Simulation summary

At the r2SCAN+U and HSE06 level, MgMo2O5 in Cmcm shows a strongest infrared line of 527 cm-1, a strongest infrared line's intensity of 2642 km/mol, a total infrared intensity of 8519 km/mol and a highest polar longitudinal frequency of 837 cm-1.
According to DFT-r2SCAN, Ag2ZnF8 in P2_1/c has a strongest infrared line of 549 cm-1, a strongest infrared line's intensity of 872 km/mol, a total infrared intensity of 2199 km/mol and a highest polar longitudinal frequency of 625 cm-1.
At the r2SCAN+rVV10 and r2SCAN level, αII-vanadyl phosphate shows a strongest infrared line of 994 cm-1, a strongest infrared line's intensity of 5564 km/mol, a total infrared intensity of 10723 km/mol and a highest polar longitudinal frequency of 1221 cm-1.
At the r2SCAN+rVV10 and PBEsol+U level, Mn2SnSe4 in Pnma shows a strongest infrared line of 150 cm-1, a strongest infrared line's intensity of 293 km/mol, a total infrared intensity of 1652 km/mol and a highest polar longitudinal frequency of 269 cm-1.